DFT results

Compound & Space group & Case & Method & Remark & Substitution energy [eV] \\
\hline
Cu$_2$In$_2$S$_3$Te & No. 5 & substitutional silver on the copper site (Ag$_{\mathrm{Cu}}$), 1-in-8 replacement & GGA-PBEsol & - & 0.3 \\
Sr3SiCl2 & C2/m & Te substituting for Cl, 1 in 10 & WC & doubtful: it includes the strain energy of another functional's geometry & 0.9 \\
Co$_2$AlSi$_2$ & No. 164 & substitutional molybdenum on the aluminum site (Mo$_{\mathrm{Al}}$), 1-in-6 replacement & r²SCAN+rVV10 & - & 2.2 \\
Cu$_2$SnTe$_3$ & No. 8 & substitutional selenium on the tin site (Se$_{\mathrm{Sn}}$), 1-in-5 replacement & HSE06 hybrid DFT & doubtful: it includes the strain energy of another functional's geometry & 2.1 \\
SrMgS$_2$O$_8$ & No. 148 & substitutional nitrogen on the oxygen site (N$_{\mathrm{O}}$) (3-fold site), 1-in-24 replacement & r²SCAN+D3(BJ)-ATM & doubtful: it includes the strain energy of another functional's geometry & 4.9 \\
Ba$_3$Ru$_2$NiO$_9$ & No. 164 & substitutional iridium on the ruthenium site (Ir$_{\mathrm{Ru}}$), 1-in-4 replacement & mBEEF & not the ground state; doubtful: it includes the strain energy of another functional's geometry & 1.8 \\
ordered Mg$_{0.75}$Cd$_{0.25}$Se & No. 215 & substitutional antimony on the selenium site (Sb$_{\mathrm{Se}}$), 1-in-16 replacement & DFT-LDA & doubtful: it includes the strain energy of another functional's geometry & 3.1 \\
trititanium aluminide (Ti$_3$Al) & No. 194 & substitutional rhenium on the aluminum site (Re$_{\mathrm{Al}}$), 1-in-6 replacement & r²SCAN+SOC & - & 1.5 \\
RuNiCu & No. 156 & substitutional iridium on the ruthenium site (Ir$_{\mathrm{Ru}}$), 1-in-9 replacement & r2SCAN meta-GGA & - & -0.4 \\
LaYSbO$_2$ & No. 107 & substitutional carbon on the oxygen site (C$_{\mathrm{O}}$), 1-in-10 replacement & r²SCAN+D3(BJ)-ATM & - & 9.2 \\
TiV$_3$ & No. 225 & substitutional hafnium on the titanium site (Hf$_{\mathrm{Ti}}$), 1-in-8 replacement & r2SCAN meta-GGA & - & 0.5 \\
PtPdAgAl & No. 99 & substitutional germanium on the aluminum site (Ge$_{\mathrm{Al}}$), 1-in-8 replacement & GGA-PBEsol & - & 1.4 \\